Computed values

Task: estimate the r²SCAN+D3(BJ) result for Br2 H3 I1 Te3 Th3 (space group Cm) (remark: doubtful).
Answer: directionally averaged hole effective mass (harmonic mean) 0.916 mₑ